DFT results

When Hf2ZrTiO8 (space group P-42m) (-4.5% (001) biaxial strain) is calculated with DFT (PBEsol), the theoretical smallest direct gap is 3.402 eV.
When ordered PtGe0.5Si0.5 (space group Pmn2_1) (-3% (001) biaxial strain) is calculated with PET-MAD-S 1.6 (machine-learned potential), the energy relative to the unstrained cell is 21.44 meV/atom and the mean in-plane stress, positive in tension is -7.508 GPa.
When ordered ZnSe0.2Te0.8 (space group C2/m) is calculated with DFT-LDA, the theoretical band gap is 0.00 eV.
When SrCaVO4 (space group I4mm) is calculated with DFT (PBEsol), the lattice constant a is 3.740 Å, the lattice constant c is 12.27 Å, the density is 4.697 g/cm³, the mean distance to the nearest neighbour is 2.040 Å, the shortest distance from Sr to its first shell of neighbours is 2.368 Å and the longest distance from Sr to its first shell of neighbours is 2.653 Å.
We ran GFN1-xTB (tight binding) on Mo3ReSe8 (space group Pmm2) (remark: doubtful: it relaxed to a cell whose proportions differ from the given one's by over 8%) and found that its lowest optical phonon at the zone centre (negative if imaginary) is 12.01 cm⁻¹.
When ordered TiGe0.25Si1.75 (space group C2) (uniaxial strain ε = -3.6% along [010]) is calculated with DFT-LDA, the density of states within about 0.4 eV of the Fermi level is 0.354 states/eV per atom.
We ran r2SCAN meta-GGA on ScAlGaN3 (space group C2/c) and found that its hole mass (harmonic mean over directions) is 0.536 m_e.
When GeCoSi (space group F-43m) is calculated with DFT-LDA, the density of states within about 0.2 eV of the Fermi level is 0.405 states/eV per atom and the mean Fermi velocity is 6.788 10⁵ m/s.
We ran r2SCAN meta-GGA on Ga2CS (space group P3m1) (+3% (0001) biaxial strain) and found that its energy relative to the unstrained cell is 23.45 meV/atom and its mean in-plane stress, positive in tension is 7.323 GPa.
We ran DFT (PBEsol) on LuInTa2O8 (space group P2) (+3% biaxial strain in the (001) plane) and found that its theoretical band gap is 3.46 eV.
We ran RPBE on Fe5Ni3Pt2 (space group R-3m) (remark: doubtful: it includes the strain energy of another functional's geometry) and found that its formation energy is 0.00 eV per atom.
We ran DFT (PBEsol) on CoAg (space group P3m1) (ferromagnetic configuration) and found that its volume is 13.7 Å³ per atom.
We ran DFT (PBEsol) on SnWO5 (space group Amm2) and found that its volume is 14.0 Å³ per atom.
We ran PET-OMat-S+D3(BJ) (machine-learned potential) on In3GaSe3S (space group P3m1) ((0001)-plane biaxial strain: -4.5%, cell clamped out of plane) and found that its energy relative to the unstrained cell is 35.82 meV/atom and its mean in-plane stress, positive in tension is -5.129 GPa.
We ran DFT (PBE) on ZrNbN2 (space group P-6m2) (uniaxial strain ε = +1.5% along [11-20]) and found that its volume is 11.5 Å³ per atom.
When MgZnSnO4 (space group Imma) is calculated with DFT (PBEsol), the volume is 11.4 Å³ per atom.